Experiment gives unstrained La3AgGeS7 (hexagonal, P63) a = 10.423 Å and a density of 4.966 g/cm³ (calculated from X-ray cell). With r2SCAN meta-GGA, we obtain for La3AgGeS7 in P63 (+2% biaxial strain in the (0001) plane) an a-axis length of 10.70 Å, a cell length c of 5.782 Å, a density ρ of 4.761 g/cm³, a mean nearest-neighbour distance of 2.482 Å, a smallest first-neighbour distance of silver of 2.465 Å and a largest Ag–ligand distance in the first coordination shell of 2.465 Å.
Calculations on GdMn2Sb2 in P-3m1 (at 6 GPa) with DFT (PBE) yield an a-axis length of 4.186 Å, a cell length c of 7.138 Å, a density ρ of 7.830 g/cm³, a mean nearest-neighbour distance of 2.658 Å, a smallest first-neighbour distance of manganese of 2.566 Å and a largest Mn–ligand distance in the first coordination shell of 2.591 Å.
Calculations on cesium yttrium vanadium oxide (CsYV$_{2}$O$_{6}$) in No. 123 with DFT (PBE) yield an a-axis length of 3.960 Å, a cell length c of 7.622 Å, a density ρ of 5.832 g/cm³ and a mean nearest-neighbour distance of 2.088 Å.
Calculations on Pb2MgSe2Te in P-3m1 (+1.6% uniaxial strain along [0001]) with DFT (PBEsol) yield an a-axis length of 4.211 Å, a cell length c of 10.71 Å, a density ρ of 7.312 g/cm³, a mean nearest-neighbour distance of 2.965 Å, a smallest first-neighbour distance of lead of 3.070 Å and a largest Pb–ligand distance in the first coordination shell of 3.176 Å.
With DFT (PBE), we obtain for MnN (manganese mononitride) in No. 119 an a-axis length of 3.034 Å, a cell length c of 4.322 Å, a density ρ of 5.754 g/cm³ and a mean nearest-neighbour distance of 1.863 Å.
With DFT (PBEsol), we obtain for SnGeSb$_{4}$Se$_{8}$ in No. 8 (-1.5% biaxial strain in the (010) plane) an a-axis length of 12.57 Å, a lattice parameter b of 5.689 Å, a cell length c of 11.29 Å, a density ρ of 5.944 g/cm³, a mean nearest-neighbour distance of 2.673 Å and a smallest first-neighbour distance of antimony of 2.632 Å.
With PBE+U, we obtain for MnZnCo4O8 in F-43m an a-axis length of 8.210 Å.
With PBE+U, we obtain for europium zinc silicide (EuZn$_{3}$Si$_{3}$) in No. 194 an a-axis length of 4.264 Å and a cell length c of 18.72 Å.
Calculations on scandium aluminum nitride (Sc$_{4}$Al$_{3}$N$_{7}$) in No. 71 (+2.4% biaxial strain in the (001) plane) with DFT (PBEsol) yield an a-axis length of 3.095 Å, a lattice parameter b of 4.471 Å, a cell length c of 21.04 Å, a density ρ of 4.093 g/cm³, a mean nearest-neighbour distance of 2.132 Å and a smallest first-neighbour distance of aluminum of 2.055 Å.
In experiments on KNbO3 (Amm2), the density is 4.59 g/cm³ (298 K). Calculations on rhombohedral perovskite potassium niobate with r2SCAN meta-GGA yield an a-axis length of 5.680 Å, a cell length c of 6.985 Å and a density ρ of 4.594 g/cm³.
Calculations on IrAgCd$_{4}$Al$_{2}$ intermetallic in No. 160 with DFT (PBEsol) yield an a-axis length of 4.368 Å, a cell length c of 28.05 Å, a density ρ of 8.638 g/cm³, a mean nearest-neighbour distance of 2.694 Å, a smallest first-neighbour distance of silver of 2.819 Å and a largest Ag–ligand distance in the first coordination shell of 2.948 Å.
With r2SCAN meta-GGA, we obtain for zirconium titanium silicide (ZrTiSi$_{4}$) in No. 22 (-0.8% biaxial strain in the (010) plane) an a-axis length of 4.911 Å, a lattice parameter b of 8.506 Å, a cell length c of 8.703 Å, a density ρ of 4.593 g/cm³, a mean nearest-neighbour distance of 2.578 Å and a smallest first-neighbour distance of silicon of 2.557 Å.
With DFT (PBE), we obtain for MgZnO2 in R-3m an a-axis length of 3.037 Å, a cell length c of 29.73 Å, a density ρ of 5.105 g/cm³, a mean nearest-neighbour distance of 2.137 Å, a smallest first-neighbour distance of zinc of 2.161 Å and a largest Zn–ligand distance in the first coordination shell of 2.170 Å.
Calculations on HgB$_{2}$TiO$_{6}$ in No. 148 (-1.5% biaxial strain in the (0001) plane) with DFT (PBEsol) yield an a-axis length of 4.771 Å, a cell length c of 15.69 Å, a density ρ of 5.896 g/cm³, a mean nearest-neighbour distance of 1.532 Å, a smallest first-neighbour distance of boron of 1.375 Å and a largest B–ligand distance in the first coordination shell of 1.375 Å.
With PBE+D3(BJ), we obtain for tungsten molybdenum telluride (WMoTe$_{4}$) in No. 11 an a-axis length of 6.296 Å, a lattice parameter b of 3.484 Å, a cell length c of 13.42 Å, a density ρ of 8.934 g/cm³, a mean nearest-neighbour distance of 2.737 Å and a conventional unit cell angle β of 93.48 degrees.
Calculations on VHfSSe$_{3}$ in No. 156 (+2% uniaxial strain along [11-20]) with PBE+D3(BJ) yield an a-axis length of 3.529 Å, a cell length c of 11.66 Å, a density ρ of 6.501 g/cm³, a mean nearest-neighbour distance of 2.530 Å, a smallest first-neighbour distance of hafnium of 2.509 Å and a largest Hf–ligand distance in the first coordination shell of 2.654 Å.